Task: estimate the r2SCAN meta-GGA result for Cu on Al's site in InAlP2 (P-4m2) (remark: the spin is unsure).
Answer: m_loc(Cu), q = -1, PAW-sphere projection 0.28 Bohr magnetons